compound & space group & case & functional & remark & electronic DOS in a window of about ±0.4 eV centered on the Fermi energy [states/eV per atom] \\
\hline
Mg3Zn8Al & Cm, no. 8 & - & HSE06 & - & 0.244 \\
Ti2Nb5Mo & I4/mmm & Ta substituting for Nb (8-fold site), 20% Ta & HSE03+SOC & - & 1.238 \\
sudovikovite (platinum(IV) selenide) & - & rhodium substitutional on platinum (Rh(Pt)), 1-in-9 replacement & HSE06+D3(BJ) & - & 0.109 \\
Ti5C3P2 & R-3m, no. 166 & silicon substitutional on carbon (Si(C)) (site 1 of 2), 1-in-12 replacement & GGA-PBEsol & - & 0.431 \\
AuAgIn4 & P4/mmm, no. 123 & - & HSE06 & - & 0.299 \\
Sr2IrAuC & P4/mmm, no. 123 & barium substitutional on strontium (Ba(Sr)), 1-in-12 replacement & HSE12s & - & 0.312 \\
Nb2O2F3 & C2/c, no. 15 & sulfur substitutional on oxygen (S(O)), 1-in-8 replacement & HSE06 & - & 0.042 \\
YZr2Ga9 & P4/mmm & - & optB88-vdW & doubtful & 0.379 \\